Y<sub>2</sub>Fe<sub>2</sub>Ni<sub>15</sub> (R-3m) | r²SCAN | 4d-projected local density of states at the Fermi level per eV per yttrium atom 0.36 | 3d-projected local density of states at the Fermi level per eV per iron atom 0.69 | 3d-projected local density of states at the Fermi level per eV per nickel atom 0.88